Simulation summary

compound & symmetry & method & direct absorption edge (α = 1 μm⁻¹) [eV] & calculated absorption edge offset above Eg [eV] & direct absorption edge (α = 10 μm⁻¹) [eV] & α_direct at λ = 589 nm [per μm] & photovoltaic efficiency limit of a 0.5 μm film from direct optical transitions [%] \\
\hline
NaLiNpBr6 & P-31c & r²SCAN+rVV10 shifted to the HSE06 gap & 3.11 & 0.08 & 3.73 & 0.00 & 2.0 \\